Simulation summary

- triclinic CaGe2O5(1 1 0) surface, top layer 2 O, then O: r²SCAN theoretical gap at face 3.00 eV
- Y3ScO6 (Ia-3), Mg substituting for Sc: DD-RSH-CAM transition level above valence band (+1/-1) 1.84 eV, transition level below conduction band (+1/-1) 4.89 eV